Computed values

LaNiPd₂Ga₄ (space group R3̄m) | r²SCAN | product of resistivity and electron mean free path along the least favourable axis: 32.0 ×10⁻¹⁶ Ω m²
Ca₂MgGaN (space group P4/mmm) | r²SCAN | net magnetic moment μ: 0.00 μ_B/atom
BaRhAl₂ (space group Cmcm) | r²SCAN | unscreened intraband plasma energy: 3.67 eV | smallest principal Drude plasma energy ħω_p: 2.34 eV | lowest plasmon energy ħω_pl: 11.46 eV | Q_LSP (−ε′/ε″) at 633 nm: 0.28 | fraction of incident sunlight absorbed by an opaque specimen: 42 % | visible light transmission (VLT) through a 10 nm film: 44 %
NaInF₄ (space group P3₁) | r²SCAN | computed lowest direct bandgap: 5.15 eV
C2H5BrN6PbS (space group P21/c) | r2SCAN+rVV10 | formation energy from the elements: -0.10 eV/atom
Mg6GaO8 (space group Fm-3m) | r²SCAN | average net Bader charge per Mg atom: 1.75 e | average net Bader charge per Ga atom: 1.92 e | average net Bader charge per O atom: -1.55 e
Sc₈PSe₄S₃ (space group R3̄m) | r²SCAN | ε2 at 3 eV excluding the intraband (Drude) term: 3.1 | ε2 at 5 eV excluding the intraband (Drude) term: 8.4
FeCo2Al8 (space group Immm) | r²SCAN | shortest Fe–Al distance: 2.47 angstrom | shortest Co–Al distance: 2.48 angstrom
Y₅PdAu₄ (space group P4/mmm) | r²SCAN | reflection dip wavelength λ_dip: 400 nm | minimum reflectance of the dip: 27 %
LaPd5Sn (space group P4/mmm) | r²SCAN | average interband ε₂ between 800 and 2500 nm: 19
ScCmCl₆ (space group C2) | HSE | computed lowest direct bandgap: 5.16 eV | computed Eg (with SOC): 4.67 eV
TlHgIrF₆ (space group P3̄1c), Mössbauer hyperfine parameters of 193Ir | r²SCAN | chemical isomer shift of Ir relative to iridium metal: -2.72 mm/s